Calculated properties

Crystal; Space group; Method; Remark; ΔEf [eV/atom]
ZrYAg6; R-3m, rhombohedral; SevenNet-l3i5 (machine-learned potential); -; -0.1
lanthanum chromium triantimonide (LaCrSb3); Pbcm, orthorhombic; LDA; doubtful: it includes the strain energy of another functional's geometry; -0.4